Simulation summary

Calculations on the gas-phase reaction B(CH2Ph)Cl2 → BCl2 + CH2Ph with a collision-limit estimate on PBE0-D3(BJ) (remark: not checked against measurements) yield a log10 of the upper-bound first-order rate constant (s⁻¹) in the high-pressure limit at 200 °C of -21.3, a log10 of the upper-bound first-order rate constant (s⁻¹) in the high-pressure limit at 300 °C of -14.1 and a log10 of the upper-bound first-order rate constant (s⁻¹) in the high-pressure limit at 400 °C of -9.1.

Calculations on the gas-phase reaction B(NMe2)2(OH) → B(NMe2)(OH) + NMe2 with a collision-limit estimate on r2SCAN-D4//PBE0-D3(BJ) (remark: not checked against measurements) yield a log10 of the upper-bound first-order rate constant (s⁻¹) in the high-pressure limit at 200 °C of -26.1, a log10 of the upper-bound first-order rate constant (s⁻¹) in the high-pressure limit at 300 °C of -18.1 and a log10 of the upper-bound first-order rate constant (s⁻¹) in the high-pressure limit at 400 °C of -12.5.